Computed values

- TiMnAuP (P4/nmm): r2SCAN+rVV10 ρ_calc 9.17 g/cm3, energy relative to competing phases 74 meV per atom, energy of cohesion 4.71 eV atom⁻¹, total DOS at the Fermi energy 0.38 per eV per atom
- linzhiite (FeSi₂): r2SCAN ρ_calc 5.06 g/cm3, energy relative to competing phases 71 meV per atom, energy of cohesion 4.88 eV atom⁻¹, total DOS at the Fermi energy 0.30 per eV per atom [observed: density 4.79 g/cm³ (tetragonal)]
- CrF₃ (Imma): r2SCAN+U ρ_calc 3.62 g/cm3, energy relative to competing phases 12 meV per atom [observed: CrF3 (rhombohedral, R-3c): density 3.8 g/cm³]
- AuRhGe2S6 (Pc): r2SCAN+rVV10 ρ_calc 5.06 g/cm3, energy relative to competing phases 38 meV per atom, energy of cohesion 4.02 eV atom⁻¹
- Ge₃C₃Sb₂ (P3m1): r2SCAN+rVV10 ρ_calc 4.79 g/cm3, energy relative to competing phases 76 meV per atom, energy of cohesion 5.04 eV atom⁻¹, total DOS at the Fermi energy 0.05 per eV per atom
- ErMo₃ (P4/n): r2SCAN ρ_calc 9.68 g/cm3, energy relative to competing phases 105 meV per atom, total DOS at the Fermi energy 0.73 per eV per atom
- HfSnWSe₆ (P-1): r2SCAN+rVV10 ρ_calc 7.22 g/cm3, energy relative to competing phases 53 meV per atom, energy of cohesion 4.68 eV atom⁻¹
- YCoTiI₇ (C2/m): r2SCAN+U+rVV10 ρ_calc 4.73 g/cm3, energy relative to competing phases 55 meV per atom
- Sc2Zr4O8Se2S (P3m1): r2SCAN+rVV10 ρ_calc 5.32 g/cm3, energy relative to competing phases 67 meV per atom, energy of cohesion 6.97 eV atom⁻¹
- SrPrTc₂O₅N (I222): r2SCAN ρ_calc 6.96 g/cm3, energy relative to competing phases 43 meV per atom
- TlCuFe₂Se₂S₂ (I-4m2): r2SCAN ρ_calc 5.76 g/cm3, energy of cohesion 3.77 eV atom⁻¹
- MgAl₄V₃B₄O₁₆ (Pm): r2SCAN+U ρ_calc 3.87 g/cm3, energy relative to competing phases 8 meV per atom
- AlZrBO₅ (C2/c): r2SCAN ρ_calc 4.83 g/cm3, energy of cohesion 6.89 eV atom⁻¹
- TaNb₄Fe₄P₄ (I4/m): r2SCAN ρ_calc 8.44 g/cm3, energy relative to competing phases 1 meV per atom, energy of cohesion 5.82 eV atom⁻¹, total DOS at the Fermi energy 0.50 per eV per atom
- BaIn₂Ge₂As₂ (Cmcm): r2SCAN+rVV10 ρ_calc 5.60 g/cm3, energy relative to competing phases 227 meV per atom, energy of cohesion 3.46 eV atom⁻¹, total DOS at the Fermi energy 0.13 per eV per atom
- CaCuAs (P-6m2): r2SCAN ρ_calc 4.92 g/cm3, energy relative to competing phases 44 meV per atom, energy of cohesion 3.86 eV atom⁻¹, total DOS at the Fermi energy 0.26 per eV per atom
- WAl2As4 (I-4): r2SCAN+rVV10 ρ_calc 5.32 g/cm3, energy relative to competing phases 477 meV per atom, energy of cohesion 3.93 eV atom⁻¹, total DOS at the Fermi energy 0.14 per eV per atom
- NbWCo₂ (P2₁/m): r2SCAN ρ_calc 11.93 g/cm3, energy relative to competing phases 103 meV per atom, energy of cohesion 5.93 eV atom⁻¹, total DOS at the Fermi energy 0.94 per eV per atom
- Cs₃Li₂Al₃TiF₁₈ (R3m): r2SCAN ρ_calc 3.29 g/cm3, energy relative to competing phases 26 meV per atom, energy of cohesion 4.94 eV atom⁻¹
- Fe₃O₄ (C2/m): r2SCAN+U ρ_calc 5.08 g/cm3, energy relative to competing phases 19 meV per atom [observed: Fe3O4 (magnetite, Fd-3m): density 5.2 g/cm³ (synthetic)]
- Sr5MnO6 (Pca21): r2SCAN ρ_calc 4.82 g/cm3, energy relative to competing phases 78 meV per atom, energy of cohesion 5.18 eV atom⁻¹
- ordered Mg₀.₅Hg₀.₅Te (I-42d): r2SCAN+rVV10 ρ_calc 5.86 g/cm3, energy relative to competing phases 15 meV per atom, energy of cohesion 2.47 eV atom⁻¹
- cubic CaTiO3 (Pm-3m): r2SCAN ρ_calc 3.95 g/cm3, energy relative to competing phases 66 meV per atom, energy of cohesion 6.43 eV atom⁻¹ [observed: CaTiO3 (perovskite, Pnma): density 4 g/cm³ (specific gravity)]
- V₄CoC₄ (I4/mmm): r2SCAN ρ_calc 6.13 g/cm3, energy of cohesion 6.45 eV atom⁻¹, total DOS at the Fermi energy 0.486 per eV per atom
- Mn₆Fe (R-3): r2SCAN ρ_calc 6.63 g/cm3, energy relative to competing phases 70 meV per atom, energy of cohesion 3.36 eV atom⁻¹, total DOS at the Fermi energy 0.76 per eV per atom
- ScFe (C2/m): r2SCAN ρ_calc 4.93 g/cm3, energy relative to competing phases 32 meV per atom, energy of cohesion 4.44 eV atom⁻¹, total DOS at the Fermi energy 0.57 per eV per atom
- Ba₄Os₃O₁₂ (R-3m): r2SCAN ρ_calc 8.33 g/cm3, energy relative to competing phases -8 meV per atom, energy of cohesion 5.62 eV atom⁻¹, total DOS at the Fermi energy 0.37 per eV per atom
- HgPdSe₂ (P4₂/mmc): r2SCAN+rVV10 ρ_calc 7.70 g/cm3, energy relative to competing phases 172 meV per atom, energy of cohesion 2.80 eV atom⁻¹, total DOS at the Fermi energy 0.18 per eV per atom
- SrZnSn₅ (Cmc2₁): r2SCAN ρ_calc 5.79 g/cm3, energy relative to competing phases 49 meV per atom, energy of cohesion 3.02 eV atom⁻¹, total DOS at the Fermi energy 0.06 per eV per atom
- Sr3La2Sb4 (P41212): r2SCAN ρ_calc 5.39 g/cm3, energy of cohesion 3.93 eV atom⁻¹
- Li2Cu2O3 (P21/m): r2SCAN ρ_calc 4.52 g/cm3, energy relative to competing phases 33 meV per atom, energy of cohesion 4.08 eV atom⁻¹
- YBeZrN₃ (Cmcm), NM calculation: r2SCAN ρ_calc 5.48 g/cm3, energy of cohesion 6.31 eV atom⁻¹